HSE predicts that a Ge dangling bond (backed by two Si and one Ge) near the interface of SiO2 on relaxed Si0.25Ge0.75(001) (0.9 Å into the Si0.25Ge0.75 from interface 1, total charge 0, reaction: Ge• + H2O → Ge-OH + H) (remark: one path at one site in one model; the released atom ends up bonded, not free; not checked against measurements) has an initial-state energy on the reaction path, measured from the bare neutral dangling bond and isolated H$_{2}$O of -0.01 eV and an energy at the top of the minimum-energy path relative to the unreacted neutral dangling bond and isolated H$_{2}$O of 1.09 eV.